formula	case	method	remark	mean energy of reaction per molecule [eV]
pristine (100) surface of TiN	full inhibitor layer of tris(dimethylamino)(methyl)silane (bound by SiMe(NMe2)3 → SiC7H20N3* + ½ H2), 1.78 nm² cell, 1.1 molecules per nm²	r2SCAN+rVV10	this method missed its lab check on layers' densities and losses; its electronic state is in doubt; this layer may not form	-0.98
amorphous HfO2 with 6.7×10¹⁴ OH/cm²	full inhibitor layer of p-toluidine (bound by toluidine + OH* → C7H8N* + H2O), 1.19 nm² cell, 4.2 molecules per nm²	rev-vdW-DF2//r2SCAN+rVV10	r2SCAN+rVV10 missed its lab check on layers' densities and losses; one patch of a glass that a learned potential made; the full layer is unfavourable at 200 °C and 100 Pa	0.33
Ru(0001), with a quarter layer of O in hcp hollows (2×2)	full inhibitor layer of butanethiol (bound by BuSH → C4H9S* + ½ H2), 1.76 nm² cell, 5.7 molecules per nm²	RPBE//r2SCAN+rVV10	r2SCAN+rVV10 missed its lab check on layers' densities and losses	-0.13
clean c-TaN(100), distorted	full inhibitor layer of acetic acid (bound by AcOH → C2H3O2* + ½ H2), 1.54 nm² cell, 5.2 molecules per nm²	RPBE//r2SCAN+rVV10	r2SCAN+rVV10 missed its lab check on layers' densities and losses; its electronic state is in doubt; r2SCAN+rVV10's magnetism here may be an artefact	-2.11
bare Rh(111)	full inhibitor layer of butanethiol (bound by BuSH → C4H9S* + ½ H2), 0.99 nm² cell, 7.0 molecules per nm²	RPBE//r2SCAN+rVV10	r2SCAN+rVV10 missed its lab check on layers' densities and losses; its electronic state is in doubt	0.06
bare (110) face of molybdenum	full inhibitor layer of pinacolborane (bound by HBpin → BC6H12O2* + ½ H2), 1.54 nm² cell, 2.6 molecules per nm²	RPBE//r2SCAN+rVV10	r2SCAN+rVV10 missed its lab check on layers' densities and losses	0.26
amorphous Al2O3 with 7.2×10¹⁴ OH/cm²	full inhibitor layer of trimethoxy(phenyl)silane (bound by SiPh(OMe)3 + H* → SiC8H11O2* + CH4O), 1.11 nm² cell, 1.8 molecules per nm²	rev-vdW-DF2//r2SCAN+rVV10	r2SCAN+rVV10 missed its lab check on layers' densities and losses; one patch of a glass that a learned potential made; sensitive to the site; the full layer is bonded otherwise than a lone molecule; the slab has a lower form	-0.97